Calculated properties

crystal; theory; remark; effective work function [eV]
crystalline Pd/HfO2, with 2 O/nm² at the interface; r2SCAN meta-GGA; "a learned potential made the glass; this method failed its lab check"; 5.702
Cu on amorphous Al2O3; r2SCAN meta-GGA; "a learned potential made the glass; this method failed a lab check: effective work function on HfO₂"; 4.113